* SiO2/Si(111) interface with a nearby oxygen vacancy, 2-coordinated site (all Si) in amorphous SiO2, 2.5 Å away from interface 2: DFT (r2SCAN) (remark: one site in one model; shallow levels aren't counted) single stable charge state over the full range of EF in the Si gap 0.00 e